DFT (r2SCAN) gives Ti2TaPb [P4/mmm] an energy of formation of -0.1 eV per atom.
r2SCAN+rVV10 gives monoclinic C8H20ClCrNO3 [C2] an energy of formation of -0.4 eV per atom.
DFT (r2SCAN) gives monoclinic Ba2Bi2CuMgF14 [C2/c] an energy of formation of -3.1 eV per atom.
DFT (r2SCAN) predicts that rhombohedral TlHoF6 [R-3] has an energy of formation of -3.2 eV per atom.